Within HISS, the Ti_i defect in monoclinic hafnium(IV) oxide [#14] (spin magnetic moments of 0 and 1 μB in charge states +2 and +1, respectively) (remark: the spin is unsure; a lower electronic state was found; such barriers missed their lab check, and real ones can be far lower) is found to have a classical electron trapping barrier from configuration-coordinate potential energy curves, defect charge +2 before capture of 0.22 eV and a Marcus activation energy for electron capture by the defect in charge state +2 of 0.20 eV.
A B_Si-Vac_Si pair in c-elemental silicon (spin magnetic moments of 1 and 2 μB in charge states 0 and -1, respectively) was studied in DD-r2SCAN (remark: the spin is unsure; the carrier changes its orbital on the way; from an extrapolated curve; such barriers missed their lab check, and real ones can be far lower), where its classical electron trapping barrier from configuration-coordinate potential energy curves, defect charge 0 before capture equals 0.07 eV.
Within HISS, the Be_Si defect in α-quartz silicon(IV) oxide [#154] (spin magnetic moments of 1 and 0 μB in charge states -1 and -2, respectively) (remark: the carrier changes its orbital on the way; such barriers missed their lab check, and real ones can be far lower) is found to have a classical electron trapping barrier from configuration-coordinate potential energy curves, defect charge -1 before capture of 1.16 eV, a Marcus activation energy for electron capture by the defect in charge state -1 of 1.80 eV and a Marcus hole-capture barrier, q = -2 of 0.92 eV.
Within r²SCAN, interstitial Ru in α-Al2O3 [R-3c] (net spin 0 μB at charge +2 and 1 μB at charge +1) (remark: from an extrapolated curve; such barriers missed their lab check, and real ones can be far lower) is found to have a classical electron trapping barrier from configuration-coordinate potential energy curves, defect charge +2 before capture of 0.15 eV.
A Si_Ga-Vac_O pair in indium gallium zinc oxide (InGaZnO4) [#10] (cation-ordered structure, O site coordinated by 1 Ga + 3 In, average distance 2.15 Å, total magnetic moment 1 μB for q = +2 and 0 μB for q = +1, metastable configuration for q = +1) was studied in DD-r2SCAN (remark: one charge is never the lowest (negative U); the pair isn't bound at some charges; from an extrapolated curve; such barriers missed their lab check, and real ones can be far lower), where its classical electron trapping barrier from configuration-coordinate potential energy curves, defect charge +2 before capture equals 0.00 eV.
The Ge_N defect in α-gallium mononitride (total spin moment of 0 μB in the +5 charge state and 1 μB in the +4 charge state, with a metastable structure in the +5 charge state) was studied in DD-r2SCAN (remark: it has rearranged away from the named sites; the same atoms are lower as another defect; one charge is never the lowest (negative U); an unsure charge correction; such barriers missed their lab check, and real ones can be far lower), where its classical hole capture barrier at charge +4 from the configuration coordinate diagram equals 0.12 eV and its Marcus hole-capture barrier, q = +4 equals 0.12 eV.
The O_N defect in β-trisilicon tetranitride [#176] (on N bonded to 3 Si at 1.74 Å on average, magnetization 1 μB per cell at charge -2 and 0 μB per cell at charge -3, not the lowest-energy form at charge -3) was studied in r²SCAN (remark: it has rearranged away from the named sites; one charge is never the lowest (negative U); such barriers missed their lab check, and real ones can be far lower), where its classical electron trapping barrier from configuration-coordinate potential energy curves, defect charge -2 before capture equals 0.07 eV, its Marcus activation energy for electron capture by the defect in charge state -2 equals 0.06 eV and its Marcus hole-capture barrier, q = -3 equals 2.49 eV.
Within HSE06, Cd on Si's site in 4H-SiC [P63mc] (on the hexagonal site of Si, net spin 2 μB at charge 0 and 1 μB at charge -1) (remark: the carrier changes its orbital on the way; from an extrapolated curve; such barriers missed their lab check, and real ones can be far lower) is found to have a classical hole capture barrier at charge -1 from the configuration coordinate diagram of 0.43 eV.